## pristine amorphous HfO<sub>2</sub>, bis(ethylcyclopentadienyl)ruthenium adsorbed, supercell area 1.19 nm², p<sub>gas</sub> = 10 Pa
transition-state theory on ωB97M-V//r2SCAN+rVV10 results
remark: not checked against measurements; crowded by its periodic images; one patch of a glass that a learned potential made
log10 θ<sub>eq</sub> of the intact molecule at 250 °C, neglecting reactions: -0.1

## clean (100) surface of TiN, Mo(CO)6 adsorbed on a full inhibitor layer of (dimethylamino)dimethyl(octyl)silane (bound by SiMe2(nOct)(NMe2) → SiC12H28N* + ½ H2; 1.1 per nm²), supercell area 1.78 nm², p<sub>gas</sub> = 10 Pa
transition-state theory on r2SCAN+rVV10 results
remark: not checked against measurements; with estimated vibrations
log10 θ<sub>eq</sub> of the intact molecule at 250 °C, neglecting reactions: -3.2

## clean (110) facet of W, tetrakis(dimethylamido)hafnium adsorbed on a full inhibitor layer of imidazole (bound by imidazole → C3H3N2* + ½ H2; 6.1 per nm²), less one molecule per cell,, supercell area 1.48 nm², p<sub>gas</sub> = 10 Pa
transition-state theory on optB88-vdW//r2SCAN+rVV10 results
remark: not checked against measurements; the inhibitors move aside, over an unknown barrier; with estimated vibrations
log10 θ<sub>eq</sub> of the intact molecule at 250 °C, neglecting reactions: -3.8